rhombohedral MnBr3 (R-3) (collinear AFM, moments changing sign from one (0001) plane to the next) was studied in vdW-DF-cx, where its net magnetic moment μ equals 0.00 Bohr magnetons per atom.
Within hybrid DFT (HSE06), Na2CO3 (P63/mmc) is found to have a calculated smallest direct gap of 4.985 eV.
Within optPBE-vdW, orthorhombic Hf2VTiO8 (C222) is found to have a mean density of states in a window of roughly ±0.4 eV centred on EF of 0.292 states/eV per atom, a spin polarization near the Fermi level of 93.42 % and a maximum local spin moment of 0.946 μB.
rhombohedral SnPb4Se5 (R-3m) (+2.4% axial strain along [1-100] at fixed cross-section) was studied in DFT (r2SCAN), where its E_strained − E_unstrained equals 4.357 meV per atom and its uniaxial stress σ (positive in tension) equals 2.007 GPa.